DFT results

Q: What does B2GP-PLYP-D3(BJ)//ωB97X-D3(BJ) give for the reaction ZrCl<sub>3</sub>(NH<sub>2</sub>)(g) + e⁻ → ZrCl<sub>2</sub>(NH<sub>2</sub>)⁺(g) + Cl(g) + 2e⁻ (remark: not checked against measurements)?
A: The 0 K thermochemical threshold energy is 12.11 eV.

Q: What does r2SCAN-D4//ωB97X-D3(BJ) give for the gas-phase dissociative electron attachment e⁻ + InH2(NMe3) → InH(NMe3) + H⁻ (remark: not checked against measurements)?
A: The 0 K thermochemical threshold energy is 1.10 eV.

Task: estimate the r2SCAN-D4//ωB97X-D3(BJ) result for electron-impact ion-pair formation from gas-phase SeO(OH) giving Se(OH)⁺ and O⁻ (remark: not checked against measurements).
Answer: 0 K thermochemical threshold energy 11.93 eV

Q: What does ωB97M-V//ωB97X-D3(BJ) give for the SH⁺ + Nb(SH)<sub>4</sub> + 2e⁻ fragmentation channel of gas-phase Nb(SH)<sub>5</sub> under electron impact (remark: not checked against measurements)?
A: The 0 K thermochemical threshold energy is 12.23 eV.

Q: What does B2GP-PLYP-D3(BJ)//ωB97X-D3(BJ) give for dissociative ionization of gaseous CClI<sub>2</sub> into CClI + I⁺ + 2 e⁻ by electron impact (remark: not checked against measurements)?
A: The 0 K thermochemical threshold energy is 12.14 eV.

Task: estimate the B2GP-PLYP-D3(BJ)//ωB97X-D3(BJ) result for the gas-phase dissociative ionization e⁻ + HfMeCl → HfMe + Cl⁺ + 2 e⁻ (remark: not checked against measurements).
Answer: 0 K thermochemical threshold energy 18.10 eV

Q: What does CCSD(T)//ωB97X-D3(BJ) give for gas-phase dissociative attachment (e + Co(CO)<sub>2</sub>(NO) → NO + Co(CO)<sub>2</sub>⁻) (remark: not checked against measurements; some of this molecule's thresholds have a large triples correction; a ground state's spin is unsure)?
A: The 0 K thermochemical threshold energy is 1.12 eV.

Task: estimate the PBE0-D3(BJ)//ωB97X-D3(BJ) result for the gas-phase dissociative electron attachment e⁻ + Mo(iPrCp) → Mo⁻ + iPrCp (remark: not checked against measurements).
Answer: 0 K thermochemical threshold energy 1.79 eV

Q: What does r2SCAN-D4//ωB97X-D3(BJ) give for the gas-phase dissociative electron attachment e⁻ + GeH2(OMe)2 → GeH2(OMe)⁻ + OCH3 (remark: not checked against measurements)?
A: The 0 K thermochemical threshold energy is 1.84 eV.

Task: estimate the r2SCAN-D4//ωB97X-D3(BJ) result for the loss of F⁻ from GeFCl on gas-phase electron attachment to leave neutral GeCl (remark: not checked against measurements).
Answer: 0 K thermochemical threshold energy 2.16 eV

Q: What does B2GP-PLYP-D3(BJ)//ωB97X-D3(BJ) give for the gas-phase ion-pair formation e⁻ + 1,3-C4F6 → C2F3⁺ + C2F3⁻ + e⁻ (parent molecule: hexafluoro-1,3-butadiene) (remark: not checked against measurements; a ground state's spin is unsure)?
A: The 0 K thermochemical threshold energy is 13.06 eV.

Task: estimate the PBE0-D3(BJ)//ωB97X-D3(BJ) result for the gas-phase dissociative ionization e⁻ + SiMe2(SMe) → SiMe(SMe)⁺ + CH3 + 2 e⁻ (remark: not checked against measurements).
Answer: 0 K thermochemical threshold energy 10.06 eV